1. C interstitial near the nitrided SiO2/4H-SiC interface on the polar faces, 0.6 Å into the amorphous SiO2 from interface 2, the C face, (000-1), of 4H-SiC against nitrided SiO2, bonded to 2 C at charge +2, bonded to 1 C + 3 Si at charge -2, Fermi level at the VBM of 4H-SiC, against graphite: r2SCAN meta-GGA (remark: one site in one model; includes a wider rearrangement of the stack; its rebonding leaves an atom further out short of a bond; the defect moves or rebonds away from this site; not converged with the cell's size; not checked against measurements) formation energy (charge 0) 0.93 eV
2. Si2CN4 (Aea2, orthorhombic), Ca_Si defect: HSE06 hybrid DFT (remark: a charge may not be stable; the host's gap may be too narrow) transition level above valence band (+1/0) 1.04 eV, transition level below conduction band (+1/0) 4.74 eV, transition level above valence band (0/-1) 1.24 eV, transition level below conduction band (0/-1) 4.54 eV
3. gas-phase ligand exchange MoHCp(CO)3 + AlCl3 → MoCpCl(CO)3 + AlHCl2: PBE0-D3(BJ)//ωB97X-D3(BJ) (remark: not checked against measurements) reaction enthalpy at 298 K 114.4 kJ/mol
4. the gas-phase protolysis Ti(CH3O)Br3 + CH3OH → Ti(CH3O)2Br2 + HBr: PW6B95-D3(BJ)//ωB97X-D3(BJ) (remark: the same calculation in ωB97M-V missed its lab check on transition metals' reaction enthalpies) reaction enthalpy at 298 K 3.0 kJ/mol